## L12 TiPd3 (Pm-3m)
WC results
⟨vF⟩: 2.542 10⁵ m/s

## PdAu (R-3m), +1.2% uniaxial strain along [1-100]
r²SCAN results
⟨vF⟩: 5.250 10⁵ m/s